Computed values

## FeAu2 (I4/mmm, #139)
r2SCAN results
size of the spin moment per iron atom with spin-orbit interaction included: 3.28 Bohr magnetons